single Mn adatom at an A step (with a square microfacet) of Re(0001); r²SCAN+rVV10 (remark: functionals disagree on its spin); distance to the nearest Re atom (at the step's foot) 2.67 Å; Bader charge (at the step's foot) 0.53 e; magnitude of its Hirshfeld spin moment (at the step's foot) 4.17 μB